First-principles data

Task: estimate the r²SCAN ΔSCF on r²SCAN+rVV10 geometries result for a surface F atom (bonded to 2 Hf, and to Zr of the adsorbate; 0.1 Å above the adsorbate-free surface's top heavy atom) beside intact adsorbed ZrCl4 on monoclinic HfO2(001) after fluorination, with 7.6 F atoms/nm² in bridge sites (0.95 nm⁻² coverage) (remark: its lab check passed, but had no case like this; one of several forms of this termination; the surface is metastable, as it has a lower form).
Answer: F 1s binding energy (referenced to the vacuum level of the adsorbate-free surface, calibrated to one measured line) 691.21 eV